Simulation summary

## Pt₄SSe₆Te in P1, No. 1, arsenic atom occupying a sulfur lattice site (AsS), substitution level 1/4
rVV10 results
energy of substitution: 0.37 eV

## inverse perovskite AlCe₃C, zinc atom occupying an aluminum lattice site (ZnAl), substitution level 1/8
r2SCAN meta-GGA results
remark: doubtful
energy of substitution: 0.69 eV

## Al₃Ga₂In₂As₇ in Cm, No. 8, cadmium atom occupying an aluminum lattice site (CdAl) (site 3 of 3), substitution level 1/9
r2SCAN meta-GGA results
energy of substitution: 1.47 eV

## Cu₄Ni₂Sc in I4/mmm, No. 139, lutetium atom occupying a scandium lattice site (LuSc), substitution level 1/4
r2SCAN+SOC results
energy of substitution: -0.13 eV

## CaIn5O8 in F-43m, Zn substituting for In (4-fold site), 1 in 20
DFT (PBEsol) results
remark: doubtful
energy of substitution: -0.51 eV

## chalcopyrite CdSiP₂, antimony atom occupying a cadmium lattice site (SbCd), substitution level 1/8
DFT (PBEsol) results
remark: doubtful
energy of substitution: 2.39 eV

## tilasite (MgCaAsO₄F), antimony atom occupying an arsenic lattice site (SbAs), substitution level 1/4
SG4 results
energy of substitution: 1.04 eV

## NiC₄N₆ in P4₂/mnm, No. 136, gallium atom occupying a nickel lattice site (GaNi), substitution level 1/4
DFT (PBEsol) results
energy of substitution: -1.20 eV

## ThSiSe in I4/mmm, No. 139, indium atom occupying a silicon lattice site (InSi), substitution level 1/10
r2SCAN+rVV10 results
remark: doubtful
energy of substitution: 0.45 eV

## PdNa₂S₂ in Cmc2₁, No. 36, selenium atom occupying a sulfur lattice site (SeS) (5-fold site), substitution level 1/20
MACE-MPA-0 (machine-learned potential) results
energy of substitution: 0.10 eV

## SrAu2ZnSn in I-4m2, Cu substituting for Zn, 1 in 5
r2SCAN meta-GGA results
energy of substitution: 0.45 eV

## CaAu2AgZn2 in P-3m1, Hg substituting for Zn, 1 in 12
r2SCAN meta-GGA results
energy of substitution: 0.33 eV

## Pt₃Ti₅ in P4̄m2, No. 115, gold atom occupying a platinum lattice site (AuPt) (12-fold site), substitution level 1/12
HSE06 hybrid DFT results
energy of substitution: 1.55 eV

## Re₆Cs₄Se₁₃ in C2/c, No. 15, osmium atom occupying a rhenium lattice site (OsRe) (site 2 of 3), substitution level 1/12
DFT (PBEsol) results
energy of substitution: 1.24 eV

## Ti₈C₄N₃O in R3̄m, No. 166, chlorine atom occupying a carbon lattice site (ClC) (site 1 of 2), substitution level 1/8
HSE06 hybrid DFT results
energy of substitution: 3.73 eV

## Sc3SbSe2 in C2/c, Te substituting for Se (site 1 of 2), 1 in 12
optB88-vdW results
remark: doubtful: it includes the strain energy of another functional's geometry
energy of substitution: 0.85 eV